When NaSi2As2 (C2/m) is calculated with r²SCAN, the heat of formation is -0.30 eV/atom. When AgF4 (R-3m) is calculated with PBE, the heat of formation is -0.78 eV/atom.